Calculated properties

| crystal | symmetry | theory | Vzz at the Br nucleus [×10²¹ V/m²] | asymmetry parameter η of the Br EFG tensor | magnitude of e²qQ/h at the Br site [MHz] | position of the highest-frequency peak in the bromine NQR spectrum [MHz] |
|---|---|---|---|---|---|---|
| Tl2TiBrCl5 | No. 107 | r2SCAN+rVV10 | 13.8 | 0.00 | 103 | 51.5 |